Computed values

| Crystal | Symmetry | System | Theory | Remark | Result |
|---|---|---|---|---|---|
| Nb2FeCoIr2Zn2 | P-4m2 | - | r2SCAN with spin–orbit coupling | - | magnetic anisotropy constant 0.35 MJ/m³; magnetic anisotropy energy 0.12 meV per magnetic atom |
| K$_2$Co(CO$_3$)$_2$·4H$_2$O | P2$_1$/c | at T = 300 K | r2SCAN+U+rVV10 | - | lattice thermal conductivity 1.3 W/(m K); isotopically pure lattice thermal conductivity 1.3 W/(m K); lattice thermal diffusivity 0.59 mm²/s; heat capacity weighted anharmonic linewidth percent of frequency 4.7 |
| Au$_4$InBi | F$\bar{4}$3m | 197Au Mössbauer spectroscopy | DFT-r2SCAN | - | quadrupole splitting (Au) -2.70 mm/s; field gradient Vzz (Au) -25.4 ×10²¹ V/m²; field gradient's asymmetry (Au) 0.00 |
| TiPtGa$_2$ | Cmcm | - | DFT-r2SCAN | - | field gradient Vzz (Pt) 13.5 ×10²¹ V/m²; field gradient's asymmetry (Pt) 0.24 |
| ordered BeSn$_{0.5}$Si$_{0.5}$As$_2$ | I$\bar{4}$ | V$_{\mathrm{As}}$ center | DFT-HSE06 | - | transition level above valence band (+1/0) 0.41 eV; transition level below conduction band (+1/0) 0.91 eV; transition level above valence band (0/-1) 0.96 eV; transition level below conduction band (0/-1) 0.35 eV |
| Y$_3$SnN | Cmcm | 119Sn Mössbauer spectroscopy | DFT-r2SCAN | - | isomer shift against CaSnO3 or SnO2 (Sn) 1.86 mm/s; quadrupole splitting (Sn) -1.59 mm/s; field gradient Vzz (Sn) 18.8 ×10²¹ V/m²; field gradient's asymmetry (Sn) 0.34 |
| La$_2$Ti$_2$SiO$_9$ | C2/m | Ti$_{\mathrm{La}}$ center, most favourable growth environment for this defect, position 4i, (x, y, z) = (0.11, 0, 0.69) | r2SCAN with HSE06 band edges | further charges may be stable | formation energy with Fermi level in mid gap -0.22 eV |
| MgCd3O4 | P-43m | interstitial Cd, in the growth that favours it most | r2SCAN with HSE06 band edges | further charges may be stable | formation energy with Fermi level in mid gap -0.73 eV |
| BiSbTeSe$_2$ | R3m | - | PBE0 | - | volume 31.4 Å³/atom |
| SrCu$_2$GeSe$_4$ | Ama2 | - | DFT-r2SCAN | - | rms displacement at 298 K (Ge, a) 0.092 Å; rms displacement at 298 K (Ge, b) 0.100 Å; rms displacement at 298 K (Ge, c) 0.090 Å; rms displacement at 298 K (Se, a) 0.099 Å; rms displacement at 298 K (Se, b) 0.108 Å; rms displacement at 298 K (Se, c) 0.098 Å |
| SrRuO$_3$(010) on top of CrB(010) | - | - | r2SCAN+rVV10 | - | work of separation 5.71 J/m² |
| Mn$_2$Ni$_3$Rh$_3$ | Pmmm | - | r2SCAN with spin–orbit coupling | - | orbital moments (spins along b, Mn) 0.026 μB; orbital moments (spins along a, Mn) 0.021 μB |
| cesium auride (CsAu) | Cmcm | - | DFT-r2SCAN | - | quadrupole coupling size (Au) 249 MHz; highest NQR line (Au) 133 MHz |
| WMo2Fe | Cmm2 | - | r2SCAN with spin–orbit coupling | - | magnetic anisotropy constant 0.45 MJ/m³; magnetic anisotropy energy 0.17 meV per magnetic atom |
| Mg8IrBi2 | C2/m | Mössbauer signal from 193Ir nuclei | DFT-r2SCAN | - | quadrupole splitting (Ir) 0.35 mm/s; field gradient Vzz (Ir) 2.28 ×10²¹ V/m²; field gradient's asymmetry (Ir) 0.10 |
| FePdAu | C2/m | - | r2SCAN with spin–orbit coupling | - | orbital moments (spins along b, Fe) 0.040 μB; orbital moments (spins along [0.29 0 1], Fe) 0.041 μB; orbital moments (spins along [0.29 0 1], Pd) 0.038 μB; orbital moments (spins along [0.29 0 1], Au) 0.018 μB |